TaNb2SiC4 (P3m1)
functional: WC
D(E) averaged from about 0.2 eV below to about 0.2 eV above EF: 0.491 states/eV per atom

dehydroxylated pyrophyllite (Al2Si4O11), uniaxial strain ∥ [010]: +1.5%
functional: SevenNet-l3i5+D3(BJ) (machine-learned potential)
energy difference ΔE with respect to the unstrained lattice: 1.425 meV atom⁻¹
axial stress under uniaxial loading (tensile positive): 2.351 GPa